First-principles data

Within HSE, Sc2InN3 in Immm (-0.8% biaxial strain in the (010) plane) is found to have a calculated energy gap of 2.29 eV.